## Y2Cu3AuGa4 (P-4m2)
r2SCAN results
reflectance (450 nm): 47 %
reflectance (550 nm): 51 %
reflectance (633 nm): 66 %
reflectance (650 nm): 68 %

## Mn6RuIr (P4/m)
r2SCAN results
reflectance (450 nm): 55 %
reflectance (550 nm): 58 %
reflectance (633 nm): 57 %
reflectance (650 nm): 57 %